Calculated properties

compound  space group  theory  formation energy [eV/atom]
K2Mg(CO3)2 (potassium magnesium carbonate)  R-3m, no. 166  SCAN  -2.10
MoSi2-type Al2Os  -  BEEF-vdW  -0.56